{"compound": "W7C3 metallic glass", "method": "DFT (r2SCAN)", "remark": "a learned potential made the glass", "volumetric mass density [g/cm3]": 16.6}
{"compound": "a-Al13.3La8.9Si8.5Hf6.3O63", "method": "r2SCAN+rVV10", "remark": "a learned potential made the glass", "mass per unit volume [g/cm3]": 5.009, "modulus of elasticity [GPa]": 104.231, "average number of nearest neighbors per cation": 5.277, "mean bond length ⟨d⟩ [angstrom]": 2.058, "energy of formation ΔE_f [eV per atom]": -3.401}